Computed values

| formula | system | method | transverse in-plane strain ε_trans [%] |
|---|---|---|---|
| ordered AsSeBr0.25Cl0.25I0.5 | sheet, uniaxial ε = +0.75% along the shortest lattice translation | DFT-PBEsol | -0.510 |
| AlTaSe2Te2 | sheet, uniaxial ε = -3% along the shortest lattice translation | DFT-PBEsol | 0.674 |
| ordered Hf0.5Zr0.5Se2 | sheet, +2.4% in-plane uniaxial strain perpendicular to the shortest lattice vector | DFT-PBEsol | -0.414 |
| hafnium zirconium sulfide HfZr2S6 | sheet, +1.5% in-plane uniaxial strain perpendicular to the shortest lattice vector | DFT-PBEsol | -0.260 |
| zirconium tin platinum selenide Zr2SnPtSe8 | sheet, uniaxial ε = +0.8% along the shortest lattice translation | DFT (LDA) | -0.214 |
| Sb2Te3 | sheet, +1% in-plane uniaxial strain perpendicular to the shortest lattice vector | DFT (LDA) | -0.150 |
| Mo2SSe3 | sheet, +1% uniaxial strain along a shortest lattice vector | DFT-PBE | -0.236 |
| ordered InSe0.5S0.5 | sheet, uniaxial ε = +2.4% along the shortest lattice translation | DFT-PBE | -0.684 |
| Hf2ZrS3Se3 | sheet, uniaxial ε = +2% along the shortest lattice translation | DFT-PBEsol | -0.393 |
| zirconium tin telluride ZrSnTe4 | sheet, uniaxial ε = +0.8% along the shortest lattice translation | DFT (LDA) | -0.218 |
| zirconium tin selenide ZrSnSe4 | sheet, +1.2% in-plane uniaxial strain perpendicular to the shortest lattice vector | DFT-PBE | -0.446 |
| GeSe | sheet, uniaxial ε = +0.8% along the shortest lattice translation | DFT-PBEsol | -0.556 |
| ordered GaSe0.25S0.75 | sheet, -0.8% in-plane uniaxial strain perpendicular to the shortest lattice vector | DFT-r2SCAN | 0.197 |
| titanium tin selenide TiSn2Se6 | sheet, uniaxial ε = +1.5% along the shortest lattice translation | DFT-PBE | -0.967 |
| MoReS2Se2 | sheet, +3% in-plane uniaxial strain perpendicular to the shortest lattice vector | DFT-PBEsol | -0.471 |
| CoC2N2S2 | sheet, +3% in-plane uniaxial strain perpendicular to the shortest lattice vector | DFT-PBE | -0.648 |